C interstitial at SiO2/4H-SiC interfaces on the two polar faces, 4.5 Å into the amorphous SiO2 from interface 2, the C face, (000-1), of 4H-SiC against SiO2, bonded to 1 O + 1 Si at charge +2, bonded to 1 O + 2 Si at charge -2 | HISS (remark: one site in one model; includes a wider rearrangement of the stack; its rebonding leaves an atom further out short of a bond; involves a charge that breaks a bond of the interface's own; not converged with the cell's size; the same calculation in HSE06 missed its lab check) | Fermi level above the 4H-SiC VBM at which charge states 0 and -1 have equal formation energy: 3.26 eV